First-principles data

low-cristobalite SiO₂ (101) facet terminated by single silanols at 4.9/nm², surface O atom (bonded to Si, and to Ga of the adsorbate; 0.3 Å below the adsorbate-free surface's top heavy atom) beside the adsorbed product of the step O-H* + GaMe3 → O-GaMe2* + CH4, coverage 0.61 × 10¹⁴ cm⁻² / r2SCAN on r2SCAN+rVV10 geometries (remark: the product may have lower forms) / ground-state Bader charge of O -1.51 e / Bader charge of O with the core hole (hole charge included) -0.85 e
amorphous Al2O3 with 7.2 OH per nm², surface O atom (bonded to H and Al, and to Al of the adsorbate; 0.5 Å below the adsorbate-free surface's top heavy atom) beside intact adsorbed AlEt3, coverage 0.90 per nm² / r2SCAN on r2SCAN+rVV10 geometries (remark: one small patch, and a learned potential made the glass; the surface is metastable, as it has a lower form) / ground-state Bader charge of O -1.47 e / Bader charge of O with the core hole (hole charge included) -1.07 e
clean m-HfO₂(-111), surface O atom (bonded to 3 Hf, and to Hf of the adsorbate; 0.4 Å below the adsorbate-free surface's top heavy atom) beside intact adsorbed Hf(NMe2)4, coverage 0.76 × 10¹⁴ cm⁻² / r2SCAN on r2SCAN+rVV10 geometries / ground-state Bader charge of O -1.38 e / Bader charge of O with the core hole (hole charge included) -0.84 e